formula  symmetry  case  theory  remark  result
ordered PbS0.25Se0.5Te0.25  C2/m, no. 12  -  DFT (PBEsol)  without LO-TO splitting  highest phonon wavenumber at q = 0 (without LO–TO splitting) 174 cm⁻¹
LaScZn4  F-43m  neutral Zn-on-Sc antisite, 24-atom cell  DFT (LDA)  -  D(E) averaged from about 0.4 eV below to about 0.4 eV above EF 0.682 states/eV per atom